First-principles data

## ZrTa2Mo3C6 (space group P2/m), +0.8% biaxial strain in the (001) plane
GGA-PBEsol results
near-Fermi-level density of states (DOS, window half-width ≈ 0.4 eV): 0.421 states/eV per atom
strain-induced change in total energy: 2.486 meV/atom
average in-plane normal stress (+ tensile, − compressive): 4.585 GPa

## Sc3In3AlN7 (space group Cm), +1% biaxial strain in the (001) plane
GGA-PBEsol results
harmonic mean of the directional hole effective masses: 0.743 mₑ
strain-induced change in total energy: 2.803 meV/atom
average in-plane normal stress (+ tensile, − compressive): 4.168 GPa

## NiAs-type MnSe, -1% strain applied along the [1-100] axis
GGA-PBEsol results
net magnetic moment μ: 0.00 μB per atom

## GeSb2SeTe3, sheet, +2% uniaxial strain along a shortest lattice vector, other dimensions held
GGA-PBEsol results
remark: doubtful
CBM depth below vacuum: 5.42 eV

## Ti2NbN3 (space group I4/mmm, no. 139), under biaxial strain of -1.2% in the (001) plane
GGA-PBEsol results
ε_⊥ (normal to the (001) plane): 0.460 %

## ordered CuCl0.5Br0.5 (space group P3m1, no. 156)
optB88-vdW results
harmonic mean of the directional hole effective masses: 0.485 mₑ

## RuCo2NiSi8 (space group C2/m, no. 12), external pressure of 3 GPa
GFN1-xTB (tight binding) results
cell volume per atom: 14.3 Å3/atom

## ZrNb3 (space group Cmmm, no. 65), under biaxial strain of +1.2% in the (001) plane
PET-OMat-S (machine-learned potential) results
strain-induced change in total energy: 2.155 meV/atom
average in-plane normal stress (+ tensile, − compressive): 1.488 GPa

## PdMn (space group P4/mmm, no. 123), fixed NiMn cell
GGA-PBE results
min. optical phonon freq. at Γ (imag. as negative): 283.2 1/cm

## ordered Sn0.5Si0.5ZrO4 (space group P-42m, no. 111), external pressure of 7.5 GPa
GGA-PBEsol results
remark: doubtful
harmonic mean of the directional hole effective masses: 2.323 mₑ

## ordered LiTa0.5Nb0.5O3 (space group C2/c, no. 15)
HSE06@PBE results
calculated electronic band gap: 5.76 eV

## ordered GaSe0.5S0.5, 2D sheet
GGA-PBE results
nearest-neighbor distance averaged over all atoms: 2.411 Å
z_max − z_min of the atomic positions: 3.396 Å
unit cell dimension a: 3.738 Å
b-axis lattice constant: 9.887 Å
⟨d_NN⟩ (Ga site, 4-fold coordination): 2.448 Å

## CaMgMn2Bi4 (space group Pmm2)
LDA (VWN) results
maximum spin magnetic moment on a single atom: 3.433 Bohr magnetons

## beta-GaAlO3 (space group C2/m), +2.4% biaxial strain in the (010) plane
RPBE results
cell volume per atom: 11.1 Å3/atom

## ordered Mg0.125Zn0.875O (space group Pm, no. 6), under biaxial strain of -0.8% in the (010) plane
GGA-PBE results
average electron effective mass: 0.18 mₑ

## GeSb2Se4 (space group I-4m2)
DFT-LDA results
E_form: -0.12 eV per atom

## Si7C (space group P-43m), on the lattice of Ge7C
GGA-PBE results
near-Fermi-level density of states (DOS, window half-width ≈ 0.2 eV): 0.055 states/eV per atom

## SnC (space group P63/mmc, no. 194)
rev-vdW-DF2 results
theoretical density: 5.243 g/cm3
nearest-neighbor distance averaged over all atoms: 2.075 Å
unit cell dimension a: 3.593 Å
lattice parameter c: 7.404 Å
⟨d_NN⟩ (Sn site, 3-fold coordination): 2.075 Å

## Ag2Nb4O11 (space group C2/m, no. 12)
r2SCAN+rVV10 results
remark: doubtful
harmonic mean of the directional hole effective masses: 2.558 mₑ

## 4H-Ag, +0.75% strain applied along the [1-100] axis
GGA-PBEsol results
near-Fermi-level density of states (DOS, window half-width ≈ 0.2 eV): 0.273 states/eV per atom
average v_F: 13.53 10⁵ m/s
strain-induced change in total energy: 0.307 meV/atom
σ_uniaxial (tensile > 0): 0.788 GPa

## Sr2HfSnO6 (space group I4/m, no. 87), [110] axis strained by -3%, remaining dimensions unchanged
r2SCAN meta-GGA results
remark: doubtful
average electron effective mass: 0.41 mₑ

## Zn2GaAl3O8 (space group R-3m)
GGA-PBEsol results
average electron effective mass: 0.32 mₑ

## In4AlBAs6 (space group P3m1, no. 156)
r2SCAN0 results
calculated electronic band gap: 0.54 eV

## Cd2ZnS2Se (space group P3m1, no. 156)
PW91 results
cell volume per atom: 25.0 Å3/atom